Calculated properties

We ran r²SCAN+rVV10 on Be-substituted polar orthorhombic ZrO2 with Be on 6.25% of cation sites and 3.12% of the O sites vacant to compensate it (cell and ions relaxed to zero stress, single Zr30Be2O62 SQS cell) and found that its cell volume normalized per cation site is 33.92 Å3 and its mean polar off-site displacement of the anion sublattice from fluorite is 0.225 angstrom.